[N12-SX] germanium disulphide(100) surface (Fdd2, No. 43), slab thickness = 6.4 Å: CBM depth below vacuum = 3.83 eV
[HISS+SOC] Rb2AgNbS4, (010) film, about 14 Å thick, with O for the outermost S: CBM depth below vacuum = 1.93 eV
[MGGAC] Li3PrSb2 (P-3m1), (10-10) surface, 3.9 Å film: CBM depth below vacuum = 2.91 eV
[DFT (LDA)] ZrTiSnS6 (R3), sheet, 2 layers (remark: doubtful: the cells may differ in a second way, such as a distortion that only some of them made, so their differences needn't come from the stated change): CBM depth below vacuum = 6.26 eV
[DFT-PBEsol] Cd₃S₂Te(100) surface (Imm2, No. 44), slab thickness = 8.5 Å: CBM depth below vacuum = 4.14 eV
[HISS] CuHgSI(010) surface (Pna2₁, No. 33), slab thickness = 12.5 Å: CBM depth below vacuum = 3.90 eV
[DFT (r2SCAN)] Rb₂MgZn₂Se₄(010) surface (C2/m, No. 12), slab thickness = 4.0 Å: CBM depth below vacuum = 2.34 eV
[DFT-PBEsol] Hg3Zn2SeTe4 (Imm2), (010) surface, 8.9 Å film: CBM depth below vacuum = 4.19 eV
[DFT (r2SCAN)] ordered Sr₀.₈Ca₀.₂Te(110) surface (I4/mmm, No. 139), slab thickness = 13.1 Å: CBM depth below vacuum = 2.49 eV
[DFT (LDA)] ordered Cd₀.₅Zn₀.₅Te(110) surface (Pmc2₁, No. 26), slab thickness = 7.7 Å: CBM depth below vacuum = 4.04 eV
[r2SCAN+D3(BJ)-ATM] ZnO (Pnma), (100) surface, 19.8 Å film: CBM depth below vacuum = 4.74 eV [expt.: ZnO (P63mc): electron affinity = 4.4 eV]
[DFT (LDA)] C₃NH₅Br (P1̄, No. 2), 2D sheet, number of layers: 1: CBM depth below vacuum = 3.32 eV
[PBE0@PBE] monoclinic gallium monotelluride (C2/m, No. 12), 2D sheet, 2 monolayers: CBM depth below vacuum = 3.00 eV
[DFT-PBEsol] Ca2MgS3 (Immm), (010) surface, 13.8 Å film: CBM depth below vacuum = 2.42 eV
[hybrid DFT (HSE06)] K₂Li₂ThS₄(010) surface (C2/m, No. 12), slab thickness = 4.1 Å: CBM depth below vacuum = 1.71 eV
[MS-B86bl] BaMgBiH(101) surface (P4/nmm, No. 129), slab thickness = 8.4 Å: CBM depth below vacuum = 2.96 eV